With PBE0-D3(BJ)//ωB97X-D3(BJ), we obtain for the gas-phase dissociative electron attachment e⁻ + La(tBu)Cl2 → La(tBu)Cl⁻ (rearranged) + Cl (remark: not checked against measurements) a thermodynamic threshold energy at 0 K of 4.50 eV.
Calculations on the gas-phase dissociative electron attachment e⁻ + AgCl(PMe3) → AgCl⁻ + PMe3 with B2GP-PLYP-D3(BJ)//ωB97X-D3(BJ) (remark: not checked against measurements) yield a thermodynamic threshold energy at 0 K of 0.48 eV.
Calculations on the gas-phase dissociative ionization e⁻ + GaMe2(SMe) → GaMe(SMe)⁺ + CH3 + 2 e⁻ with ωB97M-V//ωB97X-D3(BJ) (remark: not checked against measurements) yield a thermodynamic threshold energy at 0 K of 9.56 eV.
Calculations on the gas-phase ion-pair formation e⁻ + SbH(NHMe)2 → SbH(NHMe)⁻ + NHMe⁺ (rearranged) + e⁻ with r²SCAN-D4//ωB97X-D3(BJ) (remark: not checked against measurements) yield a thermodynamic threshold energy at 0 K of 7.38 eV.
With CCSD(T)//ωB97X-D3(BJ), we obtain for the gas-phase ion-pair formation e⁻ + ZnCl2(PH3) → ZnCl(PH3)⁺ + Cl⁻ + e⁻ (remark: not checked against measurements) a thermodynamic threshold energy at 0 K of 7.17 eV.
With CCSD(T)//ωB97X-D3(BJ), we obtain for the gas-phase dissociative electron attachment e⁻ + InMe2(vinyl) → InMe2 + C2H3⁻ (remark: not checked against measurements) a thermodynamic threshold energy at 0 K of 2.44 eV.
With PBE0-D3(BJ)//ωB97X-D3(BJ), we obtain for the gas-phase dissociative ionization e⁻ + In(allyl)Me → In(allyl)⁺ + CH3 + 2 e⁻ (remark: not checked against measurements) a thermodynamic threshold energy at 0 K of 7.66 eV.
With B2GP-PLYP-D3(BJ)//ωB97X-D3(BJ), we obtain for the gas-phase reaction e + ScCl₃(CO) → ScCl₂(CO) + Cl⁺ + 2e (remark: not checked against measurements) a thermodynamic threshold energy at 0 K of 17.82 eV.
With CCSD(T)//ωB97X-D3(BJ), we obtain for the gas-phase DEA channel CrO₂Cl(NH₂) + e⁻ → CrO₂Cl + NH₂⁻ (remark: not checked against measurements; some of this molecule's thresholds have a large triples correction; spin-contaminated) a thermodynamic threshold energy at 0 K of 2.72 eV.
With CCSD(T)//ωB97X-D3(BJ), we obtain for the gas-phase dissociative electron attachment e⁻ + PH2(NHtBu) → PH2 + NHtBu⁻ (remark: not checked against measurements) a thermodynamic threshold energy at 0 K of 2.23 eV.
With B2GP-PLYP-D3(BJ)//ωB97X-D3(BJ), we obtain for the gas-phase dissociative ionization e⁻ + SnMe2(CF3) → SnMe2 + CF3⁺ + 2 e⁻ (remark: not checked against measurements) a thermodynamic threshold energy at 0 K of 10.70 eV.
With PBE0-D3(BJ)//ωB97X-D3(BJ), we obtain for the gas-phase dissociative ionization e⁻ + AlMe(tBu) → Al(tBu) + CH3⁺ + 2 e⁻ (remark: not checked against measurements) a thermodynamic threshold energy at 0 K of 11.98 eV.